| Crystal | Symmetry | Functional | Result |
|---|---|---|---|
| Ti3NbAl4 | Pm | PET-OMAD-S (machine-learned potential) | polycrystalline shear modulus in the Voigt-Reuss-Hill approximation 68.50 GPa; modulus of elasticity (Hill average) 172.0 GPa; Γ-point frequency of the computational cell's topmost phonon branch 348.0 cm⁻¹; mixing energy relative to TiAl and NbAl in the Pnma structure -10.17 meV per atom; Poisson's ratio (Voigt–Reuss–Hill average) 0.256; longitudinal acoustic velocity (polycrystalline average) 6.838 km s⁻¹ |
| Cd3Hg5S6Se2 | P3m1 | Stillinger-Weber (force field) | polycrystalline shear modulus in the Voigt-Reuss-Hill approximation 27.79 GPa; modulus of elasticity (Hill average) 72.57 GPa; elastic tensor component C11 101.9 GPa; elastic tensor component C12 44.35 GPa; elastic tensor component C13 40.47 GPa; elastic tensor component C33 106.4 GPa |